Formula; Space group; System; Method; Remark; E_f [eV]
CoNiGe₂; Pmn2₁, #31; neutral Ni-on-Co antisite defect (NiCo), 32-atom cell, from the pure elements; DFT (PBEsol); doubtful: it includes the strain energy of another functional's geometry; -0.2